First-principles data

[ωB97M-V//ωB97X-D3(BJ)] gaseous LiF, name: lithium fluoride: Li 2s character of the added electron's orbital in the geometry-optimised anion = 70 %, share of the attached electron's orbital in the relaxed anion not accounted for by the isolated atoms' occupied shells = 29 %, RMS orbital radius of the additional electron in the relaxed negative ion = 3.7 Å
[ωB97X-D3(BJ)] gaseous OsF4⁻, quartet, anion of: osmium tetrafluoride: zero-point vibrational energy (ZPVE) = 0.213 eV, lowest normal-mode frequency (harmonic) = 147 cm-1, highest normal-mode frequency (harmonic) = 634 cm-1
[PBE0-D3(BJ)//ωB97X-D3(BJ)] gaseous ZnH(OEt), name: ethoxohydridozinc (remark: not checked against measurements): vertical IP = 9.37 eV, adiabatic IE = 8.97 eV
[r²SCAN] polar orthorhombic (Pca21) HfO2 with Y on 12.5% of the cation sites and Ta on 12.5% of the cation sites, stress-free, one quasi-random Hf24Y4Ta4O64 cell, lowest unconstrained path found for polarization reversal in 32 formula units (remark: not checked against measurements): energy barrier to polarisation reversal, ΔEb = 36.7 meV per formula unit
[scalar-relativistic PBE0] neutral Mg atom interacting with a neutral Ta atom in vacuum, state: lowest found, energy reference: free atoms (remark: not checked against measurements; lacks spin-orbit coupling, which matters here): potential energy of interaction with the atoms 0.9 Å apart = 161.6 eV, potential energy of interaction with the atoms 1 Å apart = 107.6 eV, potential energy of interaction with the atoms 1.1 Å apart = 71.23 eV, potential energy of interaction with the atoms 1.2 Å apart = 47.42 eV, potential energy of interaction with the atoms 1.3 Å apart = 32.08 eV, potential energy of interaction with the atoms 1.4 Å apart = 22.05 eV
[GGA-PBEsol] monoclinic (P21/c) ZrO2, clamped to the polar phase's (001) plane at 0% biaxial strain, in its own lowest orientation (remark: not checked against measurements): mean static k value at fixed strain = 20.7, clamped static out-of-plane κ for the long axis along the film normal and the 2-fold axis in the film plane = 17.0, average high-frequency dielectric constant ε∞ = 5.34, lowest principal static dielectric constant at constant strain = 16.8, ε2^S (static, ε1^S ≤ ε2^S ≤ ε3^S, principal values) = 22.1, largest eigenvalue of the static dielectric tensor at fixed strain = 23.2
[PBE0-D3(BJ)] gaseous MgCpEt: dipole moment of the molecule, μ = 0.72 D, energy of the highest occupied molecular orbital = -6.31 eV, theoretical frontier orbital energy gap = 5.88 eV, zero-point vibrational correction = 387.0 kJ mol⁻¹, S⦵(298 K) = 392 J/(mol K), harmonic ν̃ of the most intense IR band = 802 cm-1
[ωB97M-V//PBE0-D3(BJ)] the gas-phase reaction Ba(NEtMe)2 → Ba(NEtMe) + NEtMe (remark: not checked against measurements): bond dissociation enthalpy at 298 K = 267.9 kJ mol⁻¹, reaction Gibbs free energy at 298 K and 1 bar = 214 kJ mol⁻¹, reaction Gibbs free energy at 500 K and 1 bar = 174 kJ mol⁻¹, reaction Gibbs free energy at 700 K and 1 bar = 136 kJ mol⁻¹
[r²SCAN] polar orthorhombic (Pca21) HfO₂ with Al on 12.5% of the cation sites and compensating vacancies on 3.12% of the O sites, coherently strained (111) film, 0% biaxial, disorder represented by one Hf₂₈Al₄O₆₂ quasirandom cell, single ferroelectric domain, 1-axis long, 3-axis parallel to the fluorite-referenced polarization (remark: not checked against measurements; a more distorted form of the stress-free polar phase is lower): elastic constant C44 = 85 GPa, elastic constant C55 = 35 GPa, elastic constant C66 = 91 GPa
[r²SCAN] indium gallium zinc oxide (InGaZnO₄) (space group P2/m), Al incorporated on the Ga sublattice paired with N incorporated on the O sublattice, Ga and Zn ordered in rows, charge +2, C1 but nearly Cs symmetry, local vibrational mode: the 4th highest of 4 found about its light atoms, mainly a stretch of Al-N (remark: its lab check passed, but had no case like this; the defect has a further local mode, which wasn't calculated; may lie within the host's longitudinal optical band): harmonic wavenumber shift Δν for ¹⁵N-for-¹⁴N substitution at the defect's nitrogen atom = -5.1 cm-1
[r2SCAN+rVV10] antimonselite (diantimony triselenide), Ge incorporated on the Sb sublattice, at the 4c position, 6 × Se at ⟨d⟩ = 2.95 Å: closest germanium–selenium distance, charge state +3 = 2.33 Å, Ge displacement from the ideal lattice site, charge state +3 = 0.94 Å
[HSE06 on r2SCAN+rVV10 geometries] w-Al₀.₇₅Sc₀.₂₅N:Y with Y at 12.5% of cation sites, fully relaxed Al₃₀Sc₁₂Y₆N₄₈ supercell, one special quasi-random structure (remark: this method missed its lab check): theoretical bandgap (counting any defect levels) = 4.38 eV